{"formula": "IrRhCo10Ni2", "sg": "Pm", "xc": "SOGGA", "remark": "doubtful: it includes the strain energy of another functional's geometry", "energy relative to the composition-weighted average of RhCo₅Ni and IrCo₅Ni in their R3m forms [meV per atom]": -1.683}